DFT results

ωB97M-V//ωB97X-D3(BJ) gives the gas-phase dissociative ionization e⁻ + GeCl3(OSiMe3) → GeCl2(OSiMe3) + Cl⁺ + 2 e⁻ (remark: not checked against measurements) a thermochemical threshold energy at 0 K of 16.89 eV.

ωB97M-V//ωB97X-D3(BJ) predicts that the dissociative attachment process e + TaBr2 → Br + TaBr⁻ in the gas phase (remark: not checked against measurements; includes a large, rough spin-orbit shift; a ground state's spin is unsure) has a thermochemical threshold energy at 0 K of 2.91 eV.

CCSD(T)//ωB97X-D3(BJ) gives the gas-phase ion-pair formation e⁻ + Si(allyl)Cl3 → SiCl3⁻ + allyl⁺ + e⁻ (remark: not checked against measurements) a thermochemical threshold energy at 0 K of 8.54 eV.

PBE0-D3(BJ)//ωB97X-D3(BJ) gives the gas-phase ion-pair formation e⁻ + SiF(OMe)3 → Si(OMe)3⁺ + F⁻ + e⁻ (remark: not checked against measurements) a thermochemical threshold energy at 0 K of 9.74 eV.

PBE0-D3(BJ)//ωB97X-D3(BJ) predicts that electron ionization of gaseous PtBr2(CO)2 with neutral loss of PtBr2(CO) to leave CO⁺ and 2 free electrons (remark: not checked against measurements) has a thermochemical threshold energy at 0 K of 15.81 eV.

B2GP-PLYP-D3(BJ)//ωB97X-D3(BJ) predicts that electron-attachment-induced OH loss from gas-phase IrCl(OH) giving IrCl⁻ (remark: not checked against measurements; a ground state's spin is unsure) has a thermochemical threshold energy at 0 K of 1.93 eV.

PBE0-D3(BJ)//ωB97X-D3(BJ) gives the gas-phase dissociative electron attachment e⁻ + MoCpBr2 → MoBr2 + Cp⁻ (remark: not checked against measurements) a thermochemical threshold energy at 0 K of 2.06 eV.

CCSD(T)//ωB97X-D3(BJ) predicts that the gas-phase dissociative electron attachment e⁻ + SiFCl2Br → SiFCl2⁻ + Br (remark: not checked against measurements) has a thermochemical threshold energy at 0 K of 1.24 eV.

ωB97M-V//ωB97X-D3(BJ) gives the electron-induced heterolytic cleavage CHFClI → CHClI⁺ + F⁻ in the gas phase (remark: not checked against measurements) a thermochemical threshold energy at 0 K of 9.22 eV.

ωB97M-V//ωB97X-D3(BJ) predicts that the gas-phase dissociative ionization e⁻ + WO(OH) → W(OH)⁺ + O + 2 e⁻ (remark: not checked against measurements) has a thermochemical threshold energy at 0 K of 14.93 eV.

B2GP-PLYP-D3(BJ)//ωB97X-D3(BJ) predicts that the gas-phase ion-pair formation e⁻ + HCHO → HCO⁺ + H⁻ + e⁻ (remark: not checked against measurements) has a thermochemical threshold energy at 0 K of 11.30 eV.

CCSD(T)//ωB97X-D3(BJ) gives the dissociative (e,2e) reaction of gas-phase LaBr leading to Br⁺ and atomic La (remark: not checked against measurements; includes a large, rough spin-orbit shift; a ground state's spin is unsure; spin-contaminated; an atom's spin-orbit lowering may be too small) a thermochemical threshold energy at 0 K of 16.01 eV.